First-principles data

Crystal & Symmetry & System & Method & Remark & Result \\
\hline
crystalline Si$_3$Ge (P-4m2) with 7.5×10²⁰ cm⁻³ of Zn impurities at 2.08% Si-site occupancy & - & ordered alloy, periodic neutral dopants, 2Si+2Ge neighbor site, undoped r2SCAN lattice parameters, site sym. mm2, w/o SOC & DFT-r2SCAN & not checked against measurements; another form is close in energy, and other methods may prefer it & shift on doping of the lowest level into which the valence band edge splits -0.694 eV; spectral weight of the lowest level into which the valence band edge splits 7 %; shift on doping of the second-lowest level into which the valence band edge splits 0.210 eV; spectral weight of the second-lowest level into which the valence band edge splits 44 %; shift on doping of the third-lowest level into which the valence band edge splits 0.265 eV; spectral weight of the third-lowest level into which the valence band edge splits 42 % \\
YSi (yttrium monosilicide) & Cmcm & site-exchange disorder, long-range order parameter S = 0.75, with 1 fully ordered and 0 fully disordered & LDA on PBEsol geometries & the lattice partly rebuilt itself on relaxing; a cell changed shape, which a film might not allow & density of states at the Fermi level 0.64 states/(eV atom); energy above the perfect crystal 0.273 eV/atom \\